1. Pd2Al3 [P-3m1], free-standing 0.8 nm thick (10-10) film, 7 atomic layers, both faces Al-terminated: r2SCAN (remark: not checked against measurements) excess energy over the bulk crystal (0 K, surplus atoms referred to Al metal) 0.361 eV/atom, excess energy per nominal surface area (0 K, surplus atoms referred to Al metal) 1.46 J/m²
2. zirconium trialuminide [I4/mmm], unsupported 3.66-nm-thick nanosheet with (001) faces, made, D023 structure, 25 atomic layers, both faces Al-terminated and cut 2.14 Å above the next Al/Zr layer: PBEsol on rescaled r²SCAN geometries (remark: not checked against measurements) excess energy over the bulk crystal (0 K, surplus atoms referred to Al metal) 0.084 eV/atom, excess energy per nominal surface area (0 K, surplus atoms referred to Al metal) 1.43 J/m²